{"compound": "YFe₂C₆", "space_group": "P3̄1m", "method": "PBEsol", "lowest optical phonon at the zone centre (negative if imaginary) [cm⁻¹]": -253.1}
{"compound": "TaPt", "space_group": "Pmma", "method": "HSE06", "lowest optical phonon at the zone centre (negative if imaginary) [cm⁻¹]": 49.00}
{"compound": "PuRu", "space_group": "Pm3̄m", "system": "+2.4% uniaxial strain parallel to [110]", "method": "AM05", "remark": "doubtful", "lowest optical phonon at the zone centre (negative if imaginary) [cm⁻¹]": 120.3}
{"compound": "orthorhombic SiSe₂", "system": "+1.5% (001) biaxial strain", "method": "MACE-MPA-0+D3(BJ) (machine-learned potential)", "lowest optical phonon at the zone centre (negative if imaginary) [cm⁻¹]": 46.92}